Task: estimate the BEEF-vdW result for tetragonal Ti₃FeCo₄B₂ in P4/mbm (compare: mixture).
Answer: formation energy in BEEF-vdW -0.516 eV per atom, spread of the formation energy over BEEF-vdW's ensemble 0.062 eV per atom, spread of the energy above the mixture of its competing phases 53 meV per atom and share of the ensemble in which it lies below the mixture of its competing phases 68 %

Q: What does BEEF-vdW give for Co2BPSe6 in R3 (compare: mixture) (remark: relaxed again to a c axis 7% longer than its try's)?
A: The formation energy in BEEF-vdW is -0.233 eV per atom, the spread of the formation energy over BEEF-vdW's ensemble is 0.060 eV per atom, the spread of the energy above the mixture of its competing phases is 25 meV per atom and the share of the ensemble in which it lies below the mixture of its competing phases is 67 %.

Task: estimate the BEEF-vdW result for monoclinic TbInSb₂ in P2₁/m (compare: mixture).
Answer: formation energy in BEEF-vdW -0.540 eV per atom, spread of the formation energy over BEEF-vdW's ensemble 0.147 eV per atom, spread of the energy above the mixture of its competing phases 61 meV per atom and share of the ensemble in which it lies below the mixture of its competing phases 11 %